{"formula": "Y₃Rh₇Zn₂", "sg": "R3̄m", "xc": "r²SCAN", "incompressibility [GPa]": 163}
{"formula": "Y4Rh3Zn", "sg": "Pmmm", "xc": "r²SCAN", "incompressibility [GPa]": 101}
{"formula": "Na₂CrF₄", "sg": "P2₁/c", "xc": "r²SCAN+U", "incompressibility [GPa]": 51}
{"formula": "CaCoRhP₂", "sg": "I4̄m2", "xc": "r²SCAN", "incompressibility [GPa]": 120}
{"formula": "Ti4VN4", "sg": "I4/m", "xc": "r²SCAN", "incompressibility [GPa]": 226}
{"formula": "MnNi₆Rh₂", "sg": "C2/m", "xc": "r²SCAN", "incompressibility [GPa]": 195}
{"formula": "Sr₂Mg₃Ga₂", "sg": "C2/m", "xc": "r²SCAN", "incompressibility [GPa]": 34}
{"formula": "BaFe₃(PO₄)₃", "sg": "Imma", "xc": "r²SCAN+U", "incompressibility [GPa]": 114}